Computed values

the splitting of surface-bound HCOOH into surface-bound CHOH and one O adatom on Ru(10-15) with C6H5C2H5 preadsorbed at an areal density of 1.8 nm⁻² (1.69 nm² cell, PhEt: ethylbenzene) was studied in rev-vdW-DF2, where its oxygen-carbon distance in the activated complex (bond being broken) equals 1.96 Å, its rigid-slab imaginary frequency at the first-order saddle point, given as a positive number equals 252 cm-1, its net QTAIM charge on the adsorbate in the transition state equals -0.76 e and its change in forward activation energy on including zero-point energy equals -0.04 eV.